Computed values

formula  symmetry  case  functional  remark  result
Sc3Ru2Ni  P4/mmm  Mn substituting for Ni, 1 in 4  WC  doubtful: it includes the strain energy of another functional's geometry  substitution energy E_sub 1.4 eV
In2CrAlO6  R3  O-site F (site 2 of 2), 8.33% F  r2SCAN  -  total magnetic moment per cell 6.952 Bohr magnetons; maximum local spin moment 3.150 Bohr magnetons